First-principles data

crystal & case & functional & remark & log10 of the reactive uptake coefficient at 300 °C, excluding site blocking by the layer \\
\hline
reaction SiCl$_4$* → SiCl$_3$* + Cl* on Ru/Si-terminated CsCl-type RuSi(110) with 3.1 PF$_3$ per nm² preadsorbed & slab area 0.97 × 10⁻¹⁴ cm² per cell & harmonic transition-state theory on RPBE//rev-vdW-DF2 & DFT didn't follow the whole path; may be too fast, as any rise to the separated fragments isn't counted & -25.0 \\
dissociation step *RhH(CO)$_4$ → *RhH(CO)$_3$ + *CO on O/Rh(111) with 7.9 O atoms per nm² already on the surface & slab area 1.01 × 10⁻¹⁴ cm² per cell & harmonic transition-state theory on r²SCAN+rVV10//rev-vdW-DF2 & the same calculation in rev-vdW-DF2 missed its lab check on clean surfaces' barriers; the layer rearranges into a higher form than its reference, and a lower one may exist; the search may have missed a lower arrangement of the layer; no saddle, and the path may rise further; the slab's lower magnetic state isn't used; may be too fast, as any rise to the separated fragments isn't counted & 0.0 \\
reaction Ir(EtCp)(CO)2* → Ir(cyclo[C(CHCH3)CHCHCHCH])(CO)2* + H* on Ir(111) precovered with 5.6 NH per nm² & slab area 1.61 × 10⁻¹⁴ cm² per cell & harmonic transition-state theory on rev-vdW-DF2 & this method missed its lab check on clean surfaces' barriers; the layer has a lower arrangement that the search missed; the layer rearranges into a higher form than its reference, and a lower one may exist; the search may have missed a lower arrangement of the layer; may be too fast, as any rise to the separated fragments isn't counted & 0.0 \\
the reaction Ti(CH3)2Cp2* → Ti(CH3)2(Cp)* + (Cp)* on Si-terminated C54-TiSi2(111) precovered with 13.2 H per nm² & 1.82 nm² cell & harmonic transition-state theory on optB88-vdW//rev-vdW-DF2 & the same calculation in rev-vdW-DF2 missed its lab check on clean surfaces' barriers; the layer has a lower arrangement that the search missed; the surface itself rearranges; counts from the reactant's rearranged layer; the top may be too high, as its layer is in a higher form than the reactant's; the search may have missed a lower arrangement of the layer; may include a further rebuilding of the surface; a lower path may have been missed; may be too fast, as any rise to the separated fragments isn't counted & -14.1 \\
SiH$_2$I$_2$* dissociation into SiHI$_2$* and H* on Si-terminated Mo$_3$Si(110) with 8.9 preadsorbed Cl atoms per nm² & slab area 1.35 × 10⁻¹⁴ cm² per cell & harmonic transition-state theory on optB88-vdW//rev-vdW-DF2 & the same calculation in rev-vdW-DF2 missed its lab check on clean surfaces' barriers; the barrier may be too high, as the path starts above the reactants' lowest state; the surface itself rearranges; the layer rearranges into a higher form than its reference, and a lower one may exist & -24.1 \\
reaction Al(CH3)3* → Al(CH3)2* + CH3* on Al-terminated γ-TiAl(110) precovered with 4.4 N(CH3)2 per nm² & slab area 1.37 × 10⁻¹⁴ cm² per cell & harmonic transition-state theory on RPBE//rev-vdW-DF2 & the saddle has no imaginary mode on a rigid slab; the layer rearranges into a higher form than its reference, and a lower one may exist & -31.9 \\
Cl loss from SiHCl$_3$* to give SiHCl$_2$* and Cl* on the Si-terminated (112) facet of tetragonal-phase WSi$_2$ already covered by 8.0 Cl adatoms per nm² & slab area 1.24 × 10⁻¹⁴ cm² per cell & harmonic transition-state theory on optB88-vdW//rev-vdW-DF2 & the same calculation in rev-vdW-DF2 missed its lab check on clean surfaces' barriers; the layer has a lower arrangement that the search missed; the surface itself rearranges; counts from the reactant's rearranged layer; the top may be too high, as its layer is in a higher form than the reactant's; may include a further rebuilding of the surface & -32.8 \\
reaction chd* → cyclo[CH$_2$CHCHCHCHCH]* + H* on Ru(0001) precovered with 7.9 CO per nm² & 1.02 nm² cell, chd: 1,3-cyclohexadiene & harmonic transition-state theory on optB88-vdW//rev-vdW-DF2 & the same calculation in rev-vdW-DF2 missed its lab check on clean surfaces' barriers; any barrier to entering the layer is left out; may be too fast, as any rise to the separated fragments isn't counted & 0.0 \\